| compound | symmetry | functional | energy of formation [eV/atom] |
|---|---|---|---|
| Al5Ti2W | Pmmm | r2SCAN | -0.34 |